orthorhombic Ag2AsS4Tl (I222, No. 23), (1 0 0) facet, 10.0 Å film by WC (remark: doubtful: the cells may differ in a second way, such as a distortion that only some of them made, so their differences needn't come from the stated change) -> calculated bandgap energy 0.99 eV
Li2SiO3 (Cmc21), (110) surface, 4.7 Å film by HSE06@PBE -> calculated bandgap energy 5.45 eV
tetragonal PbSn (I-4m2, No. 119) by MS2 -> calculated bandgap energy 0.00 eV
triclinic CuC3NH4I (P-1, No. 2), atomically thin sheet, 2 layers by HISS -> calculated bandgap energy 2.39 eV
rhombohedral AgCu2Ni (R3m, No. 160), (11-20) facet, 5.3 Å film by r2SCAN meta-GGA -> calculated bandgap energy 0.00 eV
rhombohedral Au3BiSn3 (R-3, No. 148) by r2SCAN meta-GGA -> calculated bandgap energy 0.00 eV
tetragonal Ba2CrFO3 (P4/nmm, No. 129), (1 0 0) facet, 7.9 Å film by HISS -> calculated bandgap energy 3.22 eV
Cu3NiAl4 (P4/mmm) by r²SCAN+rVV10 -> calculated bandgap energy 0.00 eV